First-principles data

Formula & Symmetry & Theory & Remark & Bulk over shear modulus & Longitudinal sound speed [km/s] & Transverse sound speed [km/s] & Mean sound speed [km/s] & Debye temperature [K] & Minimum lattice thermal conductivity [W/(m K)] \\
\hline
trigonal Sc3PdZn2 & P-3m1 & r²SCAN & metallic, and in good metals electrons carry most of the heat & 2.13 & 5.20 & 2.79 & 3.12 & 353 & 0.87 \\
orthorhombic Pr3NS3 & Pnma & r²SCAN & - & 1.83 & 4.30 & 2.42 & 2.69 & 278 & 0.61 \\
monoclinic Cu3SnSe2S2 & C2 & r²SCAN & metallic, and in good metals electrons carry most of the heat & 2.82 & 4.52 & 2.22 & 2.49 & 270 & 0.66 \\
tetragonal MnRh2Ir & P4/mmm & r²SCAN & metallic, and in good metals electrons carry most of the heat & 1.89 & 5.53 & 3.08 & 3.43 & 427 & 1.1 \\